DFT results

1. Si34B2C35O [Pmm2]: derived from HSE06, and from the study of doping limits (r2SCAN, against HSE06's band edges) energy span from the hole-doping limit to the electron-doping limit 0.81 eV
2. AgAl5S8 [P-42m]: derived from HSE06, and from the study of doping limits (r2SCAN+rVV10, against HSE06's band edges) energy span from the hole-doping limit to the electron-doping limit 1.23 eV
3. LiMgInTe3 [Cc]: derived from HSE06, and from the study of doping limits (r2SCAN, against HSE06's band edges) energy span from the hole-doping limit to the electron-doping limit 0.93 eV
4. ZnGaPS [Pmn21]: derived from HSE06, and from the study of doping limits (r2SCAN, against HSE06's band edges) energy span from the hole-doping limit to the electron-doping limit 1.84 eV
5. NaLiAl3SbTe4 [Imm2]: derived from HSE06, and from the study of doping limits (r2SCAN+rVV10, against HSE06's band edges) energy span from the hole-doping limit to the electron-doping limit 1.10 eV
6. LiAl2SbTe2 [Cmc21]: derived from HSE06, and from the study of doping limits (r2SCAN+rVV10, against HSE06's band edges) energy span from the hole-doping limit to the electron-doping limit 1.39 eV
7. Na3Y4AgSe6S2 [P3m1]: derived from HSE06, and from the study of doping limits (r2SCAN, against HSE06's band edges) energy span from the hole-doping limit to the electron-doping limit 0.02 eV
8. CaY3ZnInSe8 [Pmn21]: derived from HSE06, and from the study of doping limits (r2SCAN+rVV10, against HSE06's band edges) energy span from the hole-doping limit to the electron-doping limit 0.61 eV
9. Al4SiC4 [Pnnm]: derived from HSE06, and from the study of doping limits (r2SCAN, against HSE06's band edges) energy span from the hole-doping limit to the electron-doping limit 0.39 eV
10. CaIn2I4 [Pnma]: derived from HSE06, and from the study of doping limits (r2SCAN, against HSE06's band edges) energy span from the hole-doping limit to the electron-doping limit 0.94 eV
11. Li3AgZn2Ge2O8 [P-4]: derived from HSE06, and from the study of doping limits (r2SCAN, against HSE06's band edges) energy span from the hole-doping limit to the electron-doping limit 0.59 eV
12. Mg12SbTe10I [P-42m]: derived from HSE06, and from the study of doping limits (r2SCAN+rVV10, against HSE06's band edges) energy span from the hole-doping limit to the electron-doping limit 0.52 eV